Simulation summary

- a-Se0.68Sb0.32: r2SCAN+rVV10 electronic dielectric constant 9.62, static dielectric constant 21.0
- a-Se0.83Sb0.17: r2SCAN+rVV10 electronic dielectric constant 8.17, static dielectric constant 12.1